Mg₆NiRh₂ (space group P4₂/mnm, #136); DFT-r2SCAN; electron occupation of the 3d subshell per nickel atom: 9.2; barycentre of the filled part of the Ni 3d band referenced to the Fermi energy: -1.61 eV; electron occupation of the 4d subshell per rhodium atom: 9.0; barycentre of the filled part of the Rh 4d band referenced to the Fermi energy: -2.14 eV
La₂Zr₃Sn₄ (space group P2₁/c, #14); DFT-r2SCAN; electron occupation of the 5d subshell per lanthanum atom: 2.3; barycentre of the filled part of the La 5d band referenced to the Fermi energy: -1.92 eV; electron occupation of the 4f subshell per lanthanum atom: 0.1; barycentre of the filled part of the La 4f band referenced to the Fermi energy: -1.38 eV; electron occupation of the 4d subshell per zirconium atom: 3.0; barycentre of the filled part of the Zr 4d band referenced to the Fermi energy: -1.52 eV
La₂Zn₂Si (space group C2/m, #12); DFT-r2SCAN; electron occupation of the 3p subshell per silicon atom: 3.4; barycentre of the filled part of the Si 3p band referenced to the Fermi energy: -2.25 eV
PdAu₂Sb₄ (space group C2/m, #12); DFT-r2SCAN; electron occupation of the 5p subshell per antimony atom: 3.3; barycentre of the filled part of the Sb 5p band referenced to the Fermi energy: -3.39 eV
InV3O9 (space group C2/c); DFT-r2SCAN; electron occupation of the 5s subshell per indium atom: 0.5; band center ε_5s − E_VBM of occupied In states: -4.94 eV; electron occupation of the 5p subshell per indium atom: 0.6; band center ε_5p − E_VBM of occupied In states: -3.31 eV; electron occupation of the 3d subshell per vanadium atom: 2.9; band center ε_3d − E_VBM of occupied V states: -2.99 eV
defect chalcopyrite CdIn₂Se₄ (space group I4̄, #82); r2SCAN+rVV10; electron occupation of the 4d subshell per cadmium atom: 10; band center ε_4d − E_VBM of occupied Cd states: -7.81 eV; electron occupation of the 5s subshell per indium atom: 1.0; band center ε_5s − E_VBM of occupied In states: -5.76 eV; electron occupation of the 5p subshell per indium atom: 1.6; electron occupation of the 4p subshell per selenium atom: 4.7
LaMgInTe₃ (space group Cmcm, #63); r2SCAN+rVV10; electron occupation of the 5s subshell per tellurium atom: 1.8; band center ε_5s − E_VBM of occupied Te states: -10.46 eV; electron occupation of the 5p subshell per tellurium atom: 4.7; band center ε_5p − E_VBM of occupied Te states: -1.98 eV
Y₂IrIn₈ (space group P4/mmm, #123); DFT-r2SCAN; electron occupation of the 4d subshell per yttrium atom: 2.4; barycentre of the filled part of the Y 4d band referenced to the Fermi energy: -2.36 eV; electron occupation of the 5d subshell per iridium atom: 8.2; barycentre of the filled part of the Ir 5d band referenced to the Fermi energy: -2.77 eV; electron occupation of the 5s subshell per indium atom: 1.1; barycentre of the filled part of the In 5s band referenced to the Fermi energy: -5.85 eV